[GFN1-xTB (tight binding)] rhombohedral ordered In0.5Al0.5P in R3m, (11-20) in-plane biaxial strain of +3%: volume = 25 Å³/atom
[GGA-PBEsol] monoclinic CsPdBr3 in C2/m (remark: doubtful): mean electronic relative permittivity = 4.031, long-wavelength refractive index (mean over directions) = 2.008
[GFN1-xTB (tight binding)] trigonal ordered Sn0.125Si0.375Ge0.5 in P3m1: volume = 24 Å³/atom
[HSE] cubic AuCu4Sb in F-43m: bulk modulus = 113 GPa
[AM05] orthorhombic WNbFe in Imma: magnetic moment = 0.4 μB/atom
[r²SCAN] tetragonal V2SiO5 in I41/amd, -4.5% [001] uniaxial strain: largest spin moment on one atom = 1.673 μB, energy relative to the unstrained cell = 13.60 meV/atom, uniaxial stress, positive in tension = -8.546 GPa
[HSE] trigonal TiZr2MoN4 in P3m1: magnetic moment = 0.2 μB/atom
[r²SCAN] monoclinic AgZn4Al2 in C2/m (remark: without LO-TO splitting): highest zone-center phonon = 508 cm-1
[GGA-PBEsol] LaHgHfSb3 in P21/m: bulk modulus = 65 GPa
[GGA-PBEsol] tetragonal Li4GaBr5 in I4/m: volume = 22 Å³/atom
[DFT-LDA] beta-cristobalite SiO2 in I-42d: computed band gap = 6.7 eV [measured: SiO2 (amorphous, fused silica): band gap = 9.0 eV (298 K)]
[r2SCANh+SOC] Ca4P2ClI in R-3m: computed band gap = 2.4 eV
[PBEsol+SOC] tetragonal BaAg2Sn2 in I4/mmm: density of states within about 0.2 eV of the Fermi level = 0.362 states/eV per atom
[MACE-MPA-0 (machine-learned potential)] cubic CaCu4Sn in F-43m: lowest optical phonon at the zone centre (negative if imaginary) = 95.18 cm⁻¹
[HISS] η-Ti3N2 in R-3m: density of states within about 0.2 eV of the Fermi level = 0.230 states/eV per atom, shear modulus (Hill average) = 181.4 GPa, Young's modulus (Hill average) = 440.1 GPa, elastic constant C11 = 524.9 GPa, elastic constant C12 = 104.8 GPa, elastic constant C13 = 128.9 GPa
[DFT-LDA] hexagonal MgTi2B6 in P6/mmm, at the lattice parameters of MgSc2B6: density of states within about 0.2 eV of the Fermi level = 0.247 states/eV per atom